crystal, system, method, remark, result
"aniline adsorbed on bare tetragonal W2N(001), of the β-Mo2N type", "molecular adsorption, coverage 0.68 nm⁻²", r2SCAN+rVV10, "the surface is metastable, as it has a lower form", deformation energy of the surface 0.57 eV; deformation energy of the adsorbate 2.42 eV; interaction energy of the deformed adsorbate and surface -6.51 eV; nonlocal dispersion term of the adsorption energy -0.75 eV
adsorbed Mo(C6H6)2 on clean RuO2(110), "molecular adsorption, coverage 0.85 nm⁻²", r2SCAN+rVV10, "partly dissociated, with a bond stretched by over 18%; the slab's magnetism is unchecked; the slab's magnetism is probably much exaggerated; at best metastable, as a reacted form is lower in r2SCAN+rVV10", deformation energy of the surface 2.04 eV; interaction energy of the deformed adsorbate and surface -10.68 eV; nonlocal dispersion term of the adsorption energy -0.83 eV
"WF6 adsorbed on AlN(10-10), with one NH2 on each top Al and one H on each top N", "coverage 1.08 per nm², intact", r2SCAN+rVV10, "at best metastable, as a reacted form is lower in r2SCAN+rVV10; a bond of the surface opens", deformation energy of the surface 3.19 eV; deformation energy of the adsorbate 3.39 eV; interaction energy of the deformed adsorbate and surface -7.94 eV; nonlocal dispersion term of the adsorption energy -0.40 eV
CF2 adsorbed on fluorinated bixbyite Y2O3(111) with 9.3 F per nm², "molecular adsorption, coverage 0.52 nm⁻²", r2SCAN+rVV10, "one of several forms of this termination; at best metastable, as a reacted form is lower in r2SCAN+rVV10", deformation energy of the surface 0.81 eV; deformation energy of the adsorbate 0.62 eV; interaction energy of the deformed adsorbate and surface -3.30 eV; nonlocal dispersion term of the adsorption energy -0.19 eV; zero-point energy change on adsorption 0.08 eV; highest harmonic wavenumber of the adsorbate 1095 cm-1
"NO adsorbed on Ge(100)-(2×1), with one OH and one H on each dimer, and every OH on the same side of the row", "coverage 0.78 per nm², intact", r2SCAN+rVV10, "at best metastable, as a reacted form is lower in r2SCAN+rVV10", deformation energy of the surface 0.01 eV; deformation energy of the adsorbate 0.00 eV; interaction energy of the deformed adsorbate and surface -0.27 eV; nonlocal dispersion term of the adsorption energy -0.13 eV; zero-point energy change on adsorption 0.02 eV; highest harmonic wavenumber of the adsorbate 1908 cm-1
SiH2Cl2(ads) on clean Nb(110), "molecular adsorption, coverage 0.81 nm⁻²", r2SCAN+rVV10, "at best metastable, as a reacted form is lower in r2SCAN+rVV10", deformation energy of the surface 0.40 eV; deformation energy of the adsorbate 2.51 eV; interaction energy of the deformed adsorbate and surface -5.29 eV; nonlocal dispersion term of the adsorption energy -0.41 eV; zero-point energy change on adsorption -0.04 eV; highest harmonic wavenumber of the adsorbate 1416 cm-1
Zr(NMe2)4 adsorbed on bare wurtzite ZnO(10-10), "coverage 0.54 per nm², intact", r2SCAN+rVV10, -, deformation energy of the surface 1.88 eV; deformation energy of the adsorbate 3.61 eV; interaction energy of the deformed adsorbate and surface -9.67 eV; nonlocal dispersion term of the adsorption energy -1.08 eV
atomic N adsorbed on β-Si3N4(10-10) with 4.5 NH2 and 4.5 NH per nm², surface concentration 0.76E14 cm-2, r2SCAN+rVV10, "at best metastable, as a reacted form is lower in r2SCAN+rVV10; a bond of the surface opens", deformation energy of the surface 3.29 eV; interaction energy of the deformed adsorbate and surface -4.80 eV; nonlocal dispersion term of the adsorption energy -0.09 eV; zero-point energy change on adsorption 0.11 eV; highest harmonic wavenumber of the adsorbate 1209 cm-1
α-cristobalite SiO2(101) with 4.9 OCH3 per nm² and adsorbed CH4, "molecular adsorption, coverage 0.61 nm⁻²", r2SCAN+rVV10, -, deformation energy of the surface 0.01 eV; deformation energy of the adsorbate 0.00 eV; interaction energy of the deformed adsorbate and surface -0.15 eV; nonlocal dispersion term of the adsorption energy -0.10 eV; zero-point energy change on adsorption 0.04 eV; highest harmonic wavenumber of the adsorbate 3146 cm-1
atomic N adsorbed on bare monoclinic ZrO2(001), surface concentration 0.93E14 cm-2, r2SCAN+rVV10, "distant slab atoms move, so it may depend on the cell's size; the surface is metastable, as it has a lower form; a bond of the surface opens", deformation energy of the surface 2.43 eV; interaction energy of the deformed adsorbate and surface -4.77 eV; nonlocal dispersion term of the adsorption energy -0.14 eV; zero-point energy change on adsorption 0.10 eV; highest harmonic wavenumber of the adsorbate 1153 cm-1
CO adsorbate on a bare α-Al2O3(1-102) slab, "molecular adsorption, coverage 0.82 nm⁻²", r2SCAN+rVV10, -, deformation energy of the surface 0.08 eV; deformation energy of the adsorbate 0.00 eV; interaction energy of the deformed adsorbate and surface -0.80 eV; nonlocal dispersion term of the adsorption energy -0.13 eV; zero-point energy change on adsorption 0.06 eV; highest harmonic wavenumber of the adsorbate 2237 cm-1
"Ta(NtBu)(NEt2)3 adsorbed on bare TiN(111), ending in Ti", "molecular adsorption, coverage 0.68 nm⁻²", r2SCAN+rVV10, "the slab's magnetism is unchecked; the slab's magnetism is probably much exaggerated; at best metastable, as a reacted form is lower in r2SCAN+rVV10", deformation energy of the surface 0.21 eV; deformation energy of the adsorbate 4.89 eV; interaction energy of the deformed adsorbate and surface -8.29 eV; nonlocal dispersion term of the adsorption energy -1.80 eV
"CoCp(CO)2 adsorbed on W(110), with half a layer of O in threefold hollows (2×1)", "molecular adsorption, coverage 0.88 nm⁻²", r2SCAN+rVV10, "at best metastable, as a reacted form is lower in r2SCAN+rVV10", deformation energy of the surface 0.75 eV; deformation energy of the adsorbate 3.59 eV; interaction energy of the deformed adsorbate and surface -6.40 eV; nonlocal dispersion term of the adsorption energy -0.90 eV
"C2H6 adsorbed on chlorinated rutile TiO2(110), with 2.6 terminal Cl and 2.6 bridging Cl per nm²", "coverage 0.87 per nm², intact", r2SCAN+rVV10, -, deformation energy of the surface 0.03 eV; deformation energy of the adsorbate 0.03 eV; interaction energy of the deformed adsorbate and surface -0.56 eV; nonlocal dispersion term of the adsorption energy -0.29 eV
CCTBA adsorbed on bare Al(111), "molecular adsorption, coverage 0.91 nm⁻²", r2SCAN+rVV10, "at best metastable, as a reacted form is lower in r2SCAN+rVV10", deformation energy of the surface 0.00 eV; deformation energy of the adsorbate 0.01 eV; interaction energy of the deformed adsorbate and surface -0.72 eV; nonlocal dispersion term of the adsorption energy -0.58 eV